DFT results

- otherwise H-terminated Si(001)-2×1, band of the umbrella of SiH3 bonded to Si (mixed with the umbrella of SiH3 bonded to Ge; one mode per cell) at the reacting site after the step Si2H6(g) → SiH3* + SiH3* (at neighbouring atoms of two dimers in one row (bare Si and bare Ge)), in-plane cell area of 2.4 nm²: PBEsol (remark: not checked against measurements; the product may have lower forms) infrared intensity (per cell, field normal to the surface) 170 km/mol
- α-cristobalite SiO$_{2}$(101) surface with 4.9 single silanol groups per nm², band of the antisymmetric deformation of SiH3 bonded to O (2 modes per cell) at the reacting site after the step Hf-O-H* + SiH3(NiPr2) → Hf-O-SiH3* + HNiPr2 (earlier: HfCl4 binds at O-H and loses Cl as HCl, then H2O replaces the grafted group's Cl with OH, releasing HCl (three times)), in-plane cell area of 1.6 nm²: rev-vdW-DF2 (remark: not checked against measurements; the product may have lower forms) infrared intensity (per cell, field normal to the surface) 3.0 km/mol